Simulation summary

rhombohedral Ga2NP (space group R3m, No. 160), (0001)-plane biaxial strain: +3% by HISS → theoretical energy band gap 0.25 eV
tetragonal ScAgPdIn (space group I-4m2, No. 119), fixed ScIrPdIn cell by LDA (VWN) → N(E) within ~0.2 eV of EF 0.518 states/eV per atom, average Fermi velocity 4.759 10⁵ m/s
rhombohedral barium cyanamide (space group R-3m, No. 166) by GW (G0W0@r2SCAN) → theoretical minimum direct energy gap 5.774 eV
orthorhombic YCoIn2 (space group Cmcm, No. 63) by optB88-vdW (remark: doubtful: it includes the strain energy of another functional's geometry) → E_f -0.32 eV atom⁻¹
orthorhombic ordered Al0.25In0.75O (space group Amm2, No. 38) by SevenNet-l3i5 (machine-learned potential) → E_f -1.60 eV atom⁻¹
cubic Fr2LuAgBr6 (space group Fm-3m, No. 225) by r2SCAN → E_f -1.90 eV atom⁻¹
Zn2SO (space group P-4m2) by PET-OMAD-S (machine-learned potential) → V/N 15.1 Å³/atom
Ti3VC2 (space group R-3m), on the lattice of Ti3TaC2 by PBEsol → mean NN distance 2.064 Å, average of the 3 shortest interatomic distances from the V site 2.021 Å
hexagonal ZnWN2 (space group P63/mmc, No. 194), (10-10)-plane biaxial strain: -2.25% by r2SCAN → strain energy 19.42 meV per atom, avg. in-plane stress (+ = tension) -14.41 GPa
RhNiCuIn (space group F-43m) by PBEsol → elastic stiffness c44 93.07 GPa, isotropic Poisson ratio (VRH) 0.370
CdHg2ZnTeS3 (space group Amm2), +2.25% shear strain between [010] and [001] by r2SCAN → lowest Γ-point phonon frequency excluding acoustic modes (imaginary reported as negative) 21.28 cm⁻¹
CuAlTe2 (space group I-42d) by PBEsol → theoretical energy band gap 1.14 eV [observed: band gap 2.06 eV]